Computed values

| Compound | Space group | Theory | Result |
|---|---|---|---|
| Ba3Ag3Zn | Cmcm | DFT (r2SCAN) | resistivity at 300 K of a square wire 8 nm wide in r2SCAN 151.0 μΩ cm |
| La2Pd2O7 | Fd-3m | r2SCAN+rVV10 | density 6.96 g/cm³; energy above competing phases -34 meV/atom; cohesive energy 5.46 eV/atom |
| Cd2ZnO3 | Imm2 | HSE06 with spin-orbit coupling where it matters, averaged at 300 K, over all directions | mean hole mass in HSE06 1.68 mₑ |
| monoclinic Ti4TaOs(310) | C2/m, monoclinic | DFT (r2SCAN) | work function 4.5 eV |